Calculated properties

When NaTiIrSn [F4̄3m, cubic] is calculated with r2SCANh, the calculated energy gap is 1.66 eV.

We ran r2SCAN+rVV10 on the Al_Ni defect in NbIrNiZn [I4̄m2, tetragonal] (substitution level 1/8) and found that its substitution energy is 0.20 eV.

We ran DFT (r2SCAN) on the (010) facet of CsGeTaS₅ [P1̄, triclinic] (film thickness 13.2 Å) and found that its electron affinity χ is 3.78 eV.

We ran DFT (r2SCAN) on a neutral Ag vacancy in AgCu2 [I4/mmm] (27-atom cell) and found that its average outward relaxation of the first-neighbor shell around the defect is -0.047 angstrom and its maximum displacement of a host atom from its unrelaxed position is 0.126 angstrom.

We ran hybrid DFT (HSE06) on ZrPtNi₄ [F4̄3m, cubic] and found that its E_form is -0.45 eV atom⁻¹.

We ran DFT (r2SCAN) on Sr₃Cu₂AgZn₃ [P6̄2c, hexagonal] (remark: doubtful: the cell and its end members may not have kept one structure) and found that its ΔH_mix relative to SrAgZn (P6̄2m) and SrCuZn (P6̄2m) is -1.249 meV/atom.

When La₂SnI₂ [P3̄m1, trigonal] is calculated with r2SCAN+D3(BJ), the length of lattice vector a is 4.633 angstrom and the c lattice constant is 10.90 angstrom.

We ran DFT (r2SCAN) on the Cl_Se defect (site 3 of 7) in In₂Ga₆Se₇S [P3m1, trigonal] (substitution level 1/21) (remark: doubtful: it includes the strain energy of another functional's geometry) and found that its substitution energy is 1.07 eV.

When a neutral O vacancy in NaLuPd6O8 [Pm-3] (32-atom cell, from the pure elements) is calculated with BEEF-vdW, the formation enthalpy is 2.68 eV.

When the (100) facet of CoCu₂Al₄ [C2/m, monoclinic] (film thickness 12.5 Å) is calculated with DFT (r2SCAN), the surface energy γ is 1.15 J/m^2.

When the (010) facet of Ga₃NP₂ [Imm2, orthorhombic] (film thickness 16.4 Å) is calculated with DFT (LDA) (remark: doubtful: it includes the strain energy of another functional's geometry), the surface energy γ is 1.03 J/m^2.

When the (0001) surface of Fe6Co [R-3m] (17.0 Å film) is calculated with hybrid DFT (HSE06), the calculated energy gap is 0.00 eV.

We ran DD-RSH-CAM on the In_Sn defect in SrSnF₆ [Fm3̄m, cubic] (substitution level 1/4) and found that its calculated largest energy gap near the Fermi level is 6.578 eV, its net spin magnetic moment per cell is 1 Bohr magnetons and its maximum spin magnetic moment on a single atom is 0.148 Bohr magnetons.

We ran DFT (PBEsol) on NbV₃Au₂ [Amm2, orthorhombic] and found that its calculated energy gap is 0.00 eV.

We ran DFT (PBEsol) on the (010) facet of double perovskite LiLa₂ReO₆ (film thickness 11.3 Å) and found that its electron affinity χ is 3.75 eV.

We ran DFT (PBEsol) on Hf₃NbCN₂ [I4mm, tetragonal] and found that its average DOS within approximately ±0.2 eV of the Fermi level is 0.365 states/eV per atom, its Voigt–Reuss–Hill shear modulus is 123.9 GPa, its isotropic Young's modulus in the Voigt–Reuss–Hill (VRH) scheme is 316.6 GPa, its single-crystal elastic constant C11 is 428.7 GPa, its single-crystal elastic constant C12 is 172.7 GPa and its single-crystal elastic constant C13 is 128.1 GPa.

When HgZn2SSe2 [I-4m2] is calculated with SevenNet-l3i5 (machine-learned potential), the Voigt–Reuss–Hill shear modulus is 17.96 GPa, the isotropic Young's modulus in the Voigt–Reuss–Hill (VRH) scheme is 48.51 GPa, the single-crystal elastic constant C11 is 82.32 GPa, the single-crystal elastic constant C12 is 31.40 GPa, the single-crystal elastic constant C13 is 46.70 GPa and the single-crystal elastic constant C33 is 72.16 GPa.

When the (101) facet of Mg₄Pd₅Bi [P4/mmm, tetragonal] (film thickness 9.5 Å) is calculated with DFT (r2SCAN), the work function Φ is 3.78 eV.

When the (100) facet of SrCu₂Si₂ [I4/mmm, tetragonal] (film thickness 6.2 Å) is calculated with hybrid DFT (HSE06), the calculated energy gap is 0.00 eV.

We ran DFT (LDA) on the (110) facet of Ta₄MoVC₆ [C2/m, monoclinic] (film thickness 8.8 Å) (remark: doubtful: it includes the strain energy of another functional's geometry) and found that its surface energy γ is 2.88 J/m^2.

When the (101) surface of YScAs [P4/nmm] (10.8 Å film) is calculated with DFT (r2SCAN), the average nearest-neighbor distance ⟨dNN⟩ is 2.858 angstrom, the distance between the top and bottom atomic planes of the slab is 9.455 angstrom and the closest atom–atom distance is 2.773 angstrom.

We ran r2SCAN+D4 on the neutral Inᵢ defect in MgIn₈Bi₆ [R3̄, rhombohedral] (30-atom supercell, elemental reference states) and found that its formation enthalpy is 0.15 eV.

We ran DFT (LDA) on the neutral Vac_As defect in RbMnAs [P4/nmm, tetragonal] (24-atom supercell, elemental reference states) (remark: doubtful: it includes the strain energy of another functional's geometry) and found that its formation enthalpy is 3.41 eV.

We ran evGW@r2SCAN on As substituting for S in SiSSe [C2/m] (25% As) and found that its calculated largest energy gap near the Fermi level is 2.507 eV and its calculated E_gap (HOMO-LUMO) is 2.507 eV.